First-principles data

Task: estimate the DFT (PBEsol) result for Ge(Sb) in Na9Sb2P (No. 12) (1-in-4 replacement).
Answer: substitution energy E_sub 1.97 eV

Task: estimate the DFT (PBEsol) result for P(C) in rock salt ZrC (1-in-16 replacement).
Answer: substitution energy E_sub -0.03 eV